Computed values

Calculations on an O atom (bonded to 1 In, 1 Ga and 1 Zn; to 1 In, 1 Ga and 2 Zn without the defect; 1.64 Å from the defect) at interstitial H (charge +1; as a hydroxyl; nearest metals Zn at 2.4 Å, Zn at 2.5 Å, Zn at 2.7 Å, In at 3.1 Å and Ga at 3.4 Å) in a-InGaZnO4 (low density, 5.53 g/cc) with r2SCAN (remark: not checked against measurements; a learned potential made the glass; includes a lasting rearrangement of the glass; without the cell's charged background, about 0.2 eV higher per unit of positive charge; with the core hole its sign may differ) yield a ΔEB(O 1s, initial state) with respect to the pristine-film O average of 0.03 eV and an initial-state O 1s core-level binding energy shift relative to the same atom in the defect-free structure of -0.36 eV.